Calculated properties

At the PBE0-D3(BJ) level, the gas-phase reaction Te(iPr)2 + H2O → Te(iPr)(OH) + C3H8 (remark: not checked against measurements) shows a heat of reaction at 298 K (ΔH, negative if exothermic) of 28.3 kJ/mol and a reaction entropy change at 298 K, 1 bar of 29 J/(mol K).

According to GGA-PBEsol, polar orthorhombic (Pca21) ZrO2 with Si on 6.25% of the cation sites (stress-free, one quasi-random Zr30Si2O64 cell) (remark: not checked against measurements) has an a-axis length of 5.290 Å, a unit-cell dimension along the b axis of 5.038 Å and a cell length c of 5.049 Å.

According to HSE06, free-standing puckered SnS ML with S at one Sn site (remark: the same atoms are lower as another defect; not checked against measurements) has a formation energy when neutral (from α-S and α-Sn) of 1.68 eV, an E_f (q = 0, Sn-rich) of 2.49 eV and an E_f (q = 0, S-rich) of 0.86 eV.

At the PBEsol (partly with r2SCAN force constants) + T-matrix and Boltzmann transport level, a Mg atom occupying a Ga lattice site (Mg_Ga) in ZnInGaO₄ in R3m, no. 160 (ordered model, charge -1, no free-carrier scattering, 1e20 defects/cm³, averaged over directions) (remark: the same calculation in r2SCAN missed its lab check on dopants that give free carriers; the defect's scattering is probably a little low; the real, disordered material conducts heat much less well) shows a thermal conductivity (lattice part, 200 K) of 38.2 W/(m K), a thermal conductivity (lattice part, 400 K) of 15.7 W/(m K) and a thermal conductivity (lattice part, 600 K) of 9.80 W/(m K).

At the PBE0-D3(BJ)/SMD//B3LYP-D4 level, the aqueous cleavage of the Si-O bond of SiF2-O in the ring SiF2O(SiH2O)4 (a cluster model of SiO2) by HF2⁻ (3 further explicit waters, etchant at 1 mol/L, associative path) (remark: this method missed its lab check) shows a Gibbs free energy of the reactant complex relative to the separated reactants at 25 °C of 27.3 kJ/mol, a relative Gibbs energy of TS1 (Si-F formation, 25 °C, separated reactants taken as zero) of 34.0 kJ/mol, a Gibbs free energy at 25 °C of adduct intermediate Int1 referenced to the infinitely separated reactants of 2.5 kJ/mol, a ΔG‡ of TS2 (Si–F bond making with H transfer, 25 °C) measured from the separated reactants of 33.9 kJ/mol, a ΔG(IM2) relative to isolated reactants (adduct, T = 25 °C) of 8.0 kJ/mol and a Gibbs free energy change for forming the third intermediate (adduct) from the isolated reactants at 25 °C of 1.3 kJ/mol.

At the HSE06 (relaxed in HSE06) level, V_O in amorphous In-Zn-O (In:Zn = 2:1 at. ratio) (168-atom sample no. 4, Fermi level at the conduction band minimum, against ½O2) (remark: a learned potential made the glass; not checked against measurements) shows a formation energy at the most stable site in charge state +2 of 1.29 eV and a formation energy at the most stable site in charge state 0 of 2.48 eV.

According to harmonic transition-state theory on r2SCAN+rVV10//rev-vdW-DF2, the reaction MoH2Cp2* → MoHCp2* + H* on Mo(110) precovered with 11.4 NH per nm² (1.75 nm² cell) (remark: the same calculation in rev-vdW-DF2 missed its lab check on clean surfaces' barriers; it may split as it lands; may be too fast, as any rise to the separated fragments isn't counted) has a log10 of the rate constant of the forward reaction in s⁻¹ at 200 °C of -5.3, a log10 of the rate constant of the forward reaction in s⁻¹ at 300 °C of -2.2 and a log10 of the rate constant of the forward reaction in s⁻¹ at 400 °C of 0.1.

According to r²SCAN, an O atom (bonded to 4 Zn; 3.97 Å from the defect) at an O vacancy (charge 0; the missing O was bonded to 4 Zn; nearest metals Zn at 1.7 Å, Zn at 1.9 Å, Zn at 2.1 Å, Zn at 2.8 Å and Zn at 2.9 Å) in amorphous In-Zn oxide (In:Zn = 1:5) (remark: such values missed their lab check; a learned potential made the glass; it may ionize in a larger cell) has a ¹⁷O QCC (C_Q) of 1.95 MHz and a quadrupole asymmetry parameter η of 0.84.

At the transition-state theory on HSE06-D3(BJ)//r2SCAN+rVV10 level, the reaction O-[C3H9Si]* + Ru(EtCp)(NC4H4) → O-Ru(NC4H4)* + [C3H9Si]EtCp (Ru(EtCp)(NC4H4) = (ethylcyclopentadienyl)(pyrrolyl)ruthenium) at a full inhibitor layer of (dimethylamino)trimethylsilane (bound by SiMe3(NMe2) + H* → SiC3H9* + C2H7N; 0.7 per nm²) on methylated a-SiO₂ representing SiOCH, with surface densities of 2.8 nm⁻² for Si-CH₃ and 1.4 nm⁻² for OH (1.45 nm² cell, gas at 10 Pa) (remark: not checked against measurements; a higher saddle may lie on the way; from a constrained structure, not a true saddle; one patch of a glass that a learned potential made; the slab may have a lower form; with estimated vibrations) shows a log10 of the forward rate constant from the adsorbed state (s⁻¹) at 250 °C of -34.4.

According to ωB97M-V/SMD//B3LYP-D4, Si–Si bond oxidation in SiH(OH)₂-SiH₃ (Si cluster model) by aqueous HO₂⁻ (3 further explicit waters, etchant at 1 mol/L, multistep oxidation) (remark: this method missed its lab check; the change with temperature is unreliable) has a Gibbs energy of activation at 80 °C taken as the largest increase from the reactants or any preceding minimum of 28.7 kJ/mol and a log10 of the per-bond transition state theory rate in s⁻¹ at 80 °C in 1 M etchant of 8.6.

According to r2SCAN on r2SCAN+rVV10 geometries, a surface N atom (bonded to 3 Si, and to Hf of the adsorbate; 2.1 Å below the adsorbate-free surface's top heavy atom) beside the adsorbed product of the step N-H* + HfCl4 → N-HfCl3* + HCl on a-Si₃N₄ with 4.3 NH₂/nm² and 4.3 NH/nm² (coverage 0.86 per nm²) (remark: one small patch, and a learned potential made the glass; the surface is metastable, as it has a lower form; the product may have lower forms) has a N Bader charge (ground state) of -2.28 e and a q_Bader(N) with the core hole (hole charge included) of -1.72 e.

At the vdW-DF2 level, MeSH adsorbed on bare Ru(0001) (coverage 0.99 per nm², reacted: split into CH3S (on Ru) and H (on Ru), 1 S-H bond opened) (remark: the same calculation in r2SCAN+rVV10 missed its lab check; other products may be lower) shows a reactive adsorption energy E_ads vs. gas-phase adsorbate (more negative = stronger binding) of -1.92 eV.

At the r2SCAN on r2SCAN+rVV10 geometries level, a surface Ge atom (bonded to 3 Ge, and to O of the adsorbate; 3.3 Å below the adsorbate-free surface's top heavy atom) beside reacted O2 (split into 2 × O (on Ge)) on bare Ge(100) in the p(2×2) buckled-dimer reconstruction (coverage 0.78 per nm²) (remark: other products may be lower) shows a Ge Bader charge (ground state) of 0.48 e and a q_Bader(Ge) with the core hole (hole charge included) of 0.28 e.

According to ωB97M-V//PBE0-D3(BJ), the gas-phase reaction AlH2(N(CH3)2) → AlH2(CH3NCH2) + H (remark: not checked against measurements) has a ΔH_rxn at 298 K of 378.3 kJ/mol.

According to r2SCAN+rVV10, hexafluorobutadiene adsorbed on bare C54-TiSi2(001) (coverage 0.64 per nm², intact) (remark: the thin slab distorts; the surface is metastable, as it has a lower form; at best metastable, as a reacted form is lower in r2SCAN+rVV10) has an energy cost of deforming the surface to its adsorbed geometry of 0.32 eV, an E_def(adsorbate) of 4.59 eV, an adsorbate-slab interaction energy, excluding deformation energies of -7.79 eV and an E_ads,nl (nonlocal dispersion part of the adsorption energy) of -0.49 eV.

According to RPBE at r2SCAN's lattice, Mn on Ga's site next to interstitial H in wurtzite GaN in P63mc (charge 0, C3v symmetry, local vibrational mode: the 3rd highest of 3, mostly of atoms other than the defect's H, in a phonon gap) (remark: its lab check passed, but had no case like this) has a ν_harm of 487 cm^-1.

According to RPBE//r2SCAN+rVV10, the reaction AsH3(g) → AsH2* + H* (dissociative adsorption) at the two atoms of one dimer (bare Si and bare Si) on adsorbate-free Si(001)-(2×1) with one Ge atom immediately below the reaction site (2.36 nm² cell) (remark: not checked against measurements) has an E_ads of the unreacted molecule (negative = bound) of -0.45 eV and an E(product) − E(separated reactants) of -1.87 eV.

At the r2SCAN+rVV10//rev-vdW-DF2 level, *OH → *H + *O on Rh(111), O precoverage 11.9 atoms/nm² (1.01 nm² cell) (remark: the same calculation in rev-vdW-DF2 missed its lab check on clean surfaces' barriers; the slab's lower magnetic state isn't used) shows an activation energy from the adsorbed reactant of 1.47 eV, an Ea,rev (from separately adsorbed products) of 1.02 eV and an ETS(covered) − ETS(clean), both relative to the gas phase of 1.22 eV.

According to r2SCAN-D4//ωB97X-D3(BJ), the gas-phase dissociation B(CH2SiMe3)Cl2 → B(CH2SiMe3)Cl + Cl (remark: not checked against measurements) has a BDE at 0 K of 5.08 eV.

At the r²SCAN level, a Zn atom occupying a Si lattice site (Zn_Si) in 4H-SiC in P6₃mc, no. 186 (4H polytype, hexagonal (h) Si site, neutral, 2 unpaired electrons) (remark: rough, as its electronic state depends on the k-points) shows a Zn displacement from the ideal lattice site of 0.07 Å.

At the rev-vdW-DF2 level, CH₃C on the Al/Sc-terminated (111) surface of Al₃Sc (remark: this method missed its lab check) shows a formation energy ΔEf with respect to gaseous CH₄ and H₂ of 1.98 eV.

According to GGA-PBEsol, wurtzite AlN co-doped with Zn (8.33% of cation sites) and Ta (4.17% of cation sites) (stress-free, one quasi-random Al42Zn4Ta2N48 cell, uniform polarization reversal through the layered hexagonal structure) (remark: the same calculation in r2SCAN+rVV10 missed its lab check; real films switch at far lower fields) has a forward intrinsic coercive field (maximum-slope estimate from the switching path) of 23.5 MV/cm and an Ec (intrinsic, max. path slope, backward) of 23.9 MV/cm.

At the transition-state theory on optB88-vdW//r2SCAN+rVV10 (no better than guessing on published processes) level, the initial uptake of (1-ethyl-1,4-cyclohexadiene)(ethylbenzene)ruthenium after the inhibitor trimethoxy(propyl)silane (100 Pa; a full layer wherever it stays) on pristine Ru(0001) against a methylated amorphous SiO₂ model of SiOCH bearing 2.8 Si-CH₃ and 1.4 OH groups per nm² (precursor at 10 Pa) (remark: r2SCAN+rVV10 missed its lab check on sticking probabilities; first steps on ideal surfaces, not a film's selectivity; one patch of a glass that a learned potential made; the limits are for a further step that takes 1 s or no time; the slab may have a lower form; this approach missed its lab check on selectivity; uptake on Ru(0001) is rough; uptake on SiOCH may be too low) shows a lower bound on the orders of magnitude by which uptake is faster on Ru(0001) than on SiOCH at 150 °C of -18.2, a lower bound on the orders of magnitude by which uptake is faster on Ru(0001) than on SiOCH at 250 °C of -14.2, a lower bound on the orders of magnitude by which uptake is faster on Ru(0001) than on SiOCH at 350 °C of -11.5, an upper bound for the uptake rate on Ru(0001) relative to that on SiOCH, as log10, at 150 °C of -16.2, an upper bound for the uptake rate on Ru(0001) relative to that on SiOCH, as log10, at 250 °C of -10.0 and an upper bound for the uptake rate on Ru(0001) relative to that on SiOCH, as log10, at 350 °C of -6.7.

According to r2SCAN molecular dynamics, the Si PKA in Si in Fd3̄m, no. 227 (bonded to 4 Si, 144-atom cell at 0 K, kicked about 3° off [210], 38° from pointing at a bonded neighbour, on a line that passes 1.4 Å from the Si atom 3.6 Å ahead) (remark: not checked against measurements; may be too low, as the damage wasn't relaxed; from the kinematics of one head-on collision with a free atom) has a minimum hydrogen ion kinetic energy to reach the recoil threshold for any stable defect of 123 eV, a minimum helium ion kinetic energy to reach the recoil threshold for any stable defect of 37.6 eV, a minimum boron ion kinetic energy to reach the recoil threshold for any stable defect of 20.4 eV, a minimum fluorine ion kinetic energy to reach the recoil threshold for any stable defect of 17.0 eV, a minimum argon ion kinetic energy to reach the recoil threshold for any stable defect of 16.9 eV and a minimum arsenic ion kinetic energy to reach the recoil threshold for any stable defect of 20.7 eV.

At the r²SCAN level, an In atom (bonded to 4 O; to 5 O without the defect; 3.06 Å from the defect) at an O vacancy holding two H (charge +2; as one H on metal and a hydroxyl; the missing O was bonded to 1 In, 1 Ga and 2 Zn; nearest metals Ga at 1.9 Å, Zn at 2.0 Å, Zn at 2.2 Å, In at 3.1 Å and Ga at 3.5 Å) in amorphous In-Ga-Zn-O (In:Ga:Zn = 1:3:6) (remark: such values missed their lab check, which had only other elements; a learned potential made the glass; the sign means little, as η is near 1) shows a nuclear quadrupole interaction constant C_Q(¹¹⁵In) of -333 MHz and a quadrupole asymmetry parameter η of 0.92.

At the r2SCAN+rVV10 level, H₂S adsorbate on non-crystalline Ta₂O₅ with an areal density of 4.7 OH groups per nm² (coverage 0.79 per nm², intact) (remark: one small patch, and a learned potential made the glass; the surface is metastable, as it has a lower form) shows an energy cost of deforming the surface to its adsorbed geometry of 0.16 eV, an E_def(adsorbate) of 0.00 eV, an adsorbate-slab interaction energy, excluding deformation energies of -0.77 eV, an E_ads,nl (nonlocal dispersion part of the adsorption energy) of -0.18 eV, a change in vibrational zero-point energy (ZPE) due to adsorption of 0.08 eV and a highest harmonic ν̃ of the adsorbate of 2671 cm^-1.

At the r²SCAN level, Cu impurity in Hf in P6₃/mmc, no. 194 (remark: this method missed its lab check on differences between solutes) shows a Q_vac (equilibrium, from the most stable site) of 3.24 eV.

At the r2SCAN+rVV10 level, ordinary Al–O bond in the vicinity of the interface of amorphous Al₂O₃ on amorphous In₃GaZn₂O₈ (2.8 Å into the amorphous Al2O3 from interface 2, total charge 0, reaction: Al-O + H2O → Al-OH + H-O) (remark: one path at one site in one model; the bonds that change differ from those named; may include a change elsewhere in the stack; not checked against measurements) shows an ETS − EIS of 0.51 eV, a reverse activation energy of 0.18 eV and a reaction energy ΔEr (EFS − EIS) of 0.34 eV.

According to transition-state theory on r2SCAN+rVV10, the reaction O-[C6H11]* + MoCl5 → O-MoCl4* + [C6H11]Cl at a full inhibitor layer of 3-hexyne (bound by hexyne + H* → C6H11*; 2.5 per nm²) on amorphous HfO₂ with 6.7 OH/nm² (1.19 nm² cell, gas at 10 Pa) (remark: not checked against measurements; an unconfirmed saddle; one patch of a glass that a learned potential made; the adsorbed precursor is ionized, so this holds only at about one per cell; the separated products may be too high; with estimated vibrations) has a log10 of the net rate per site in s⁻¹ at 250 °C, ignoring competing reactions of -6.5, a log10 of the net rate per site in s⁻¹ at 400 °C, ignoring competing reactions of -5.3 and a log10 of the net rate per site in s⁻¹ at 550 °C, ignoring competing reactions of -4.4.

At the transition-state theory on rev-vdW-DF2//r2SCAN+rVV10 level, the reaction RuCp2 → C10H9Ru* + H* (by C-H scission, on the surface's metal atoms; RuCp2 = bis(cyclopentadienyl)ruthenium) at a full inhibitor layer of aniline (bound by aniline → C6H6N* + ½ H2; 4.5 per nm²) on pristine TiN(100) (1.78 nm² cell, gas at 10 Pa) (remark: not checked against measurements; from a constrained structure, not a true saddle; its electronic state is in doubt; with estimated vibrations) shows an Arrhenius activation energy of the reaction from the adsorbed state at 250 °C of 3.73 eV and a log10 of the forward rate constant from the adsorbed state (s⁻¹) at 250 °C of -23.2.

According to r2SCAN+rVV10, a P atom (bonded to 5 F, and to O of the surface) of intact adsorbed PF5 on surface-hydroxylated (0001) α-Al₂O₃ (areal density of bridging OH = 15.3 nm⁻²) (coverage 0.73 per nm²) (remark: at best metastable, as a reacted form is lower; a bond of the surface opens) has a smallest bond length d(P–F) of 1.58 Å, a longest P–F bond length of 1.63 Å, a d(P–O_surf) of 1.78 Å and a perpendicular height above the outermost heavy atom of the adsorbate-free substrate of 2.3 Å.

According to HSE06 on r2SCAN geometries, an O atom (of a hydroxyl; neighbours Ga at 1.89 Å (which has 4 O), In at 2.22 Å (6 O); H at 0.966 Å; 0.97 Å from the defect) at interstitial H (charge +1; as a hydroxyl; nearest metals Ga at 2.5 Å, In at 2.7 Å, In at 3.0 Å, In at 3.3 Å and Zn at 3.5 Å) in amorphous In-Ga-Zn-O (In:Ga:Zn = 2:1:1) (remark: such values missed their lab check; a learned potential made the glass; the sign means little, as η is near 1) has a ¹⁷O QCC (C_Q) of 6.32 MHz and a quadrupole asymmetry parameter η of 0.98.